Simulation summary

1. UB2O6, Be substituting for B in a sheet, 1 in 6: LDA+U total spin moment per cell 1 μB, highest spin moment of any atom 0.236 μB
2. Mg$_3$Rh$_3$Bi intermetallic in R$\bar{3}$m, No. 166: r2SCAN+rVV10 density of states within about 0.4 eV of the Fermi energy 0.416 states/eV per atom
3. La$_2$Ir$_2$Ni intermetallic in Immm, No. 71: DFT (r2SCAN) unit-cell parameter a 4.277 Å, length of lattice vector b 5.675 Å, lattice constant c 8.656 Å, crystallographic density D$_x$ 11.39 g/cm³, average distance from each atom to its closest neighbor 2.714 Å, minimum nearest-neighbour distance 2.540 Å
4. FePtCu intermetallic in Imm2, No. 44, (110) surface, 8.6 Å thin film: DFT (LDA) density of states within about 0.2 eV of the Fermi energy 0.709 states/eV per atom, spin polarization ratio near the Fermi energy -52.33 %, highest spin moment of any atom 2.886 μB
5. VSn2 in P6422, (11-20) surface, 11.3 Å film: DFT (r2SCAN) (remark: doubtful: the cells may be in different spin or electronic states, so their differences needn't come from the stated change) surface energy σ 0.6 J/m2
6. manganese chromium tungsten oxide MnCr$_2$WO$_8$ in Cmmm, No. 65, (010) surface, 9.6 Å thin film: DFT (r2SCAN) (remark: not the ground state) electron work function 5.9 eV
7. BAl2InSb2As2 in P2: DFT (PBEsol) V/N 24 Å3/atom
8. FeCuAl intermetallic in P4/nmm, No. 129: DFT (PBEsol) min. optical phonon freq. at Γ (imag. as negative) 135.0 cm-1